Simulation summary

| formula | functional | length of the newly formed Mo–H bond in the first product [Å] | Mayer bond order (MBO) of the newly formed Mo–H bond in the first product | Hirshfeld partial charge on the Mo atom of the first product [e] | new Si–Cl bond length in the second product [Å] | Mayer bond order of the second product's new silicon–chlorine bond | Hirshfeld partial charge q(Si) in the second product [e] |
|---|---|---|---|---|---|---|---|
| the gas-phase ligand exchange MoH2Cl3 + SiH4 → MoH3Cl2 + SiH3Cl | ωB97X-D3(BJ) | 1.65 | 0.95 | 0.53 | 2.05 | 1.13 | 0.34 |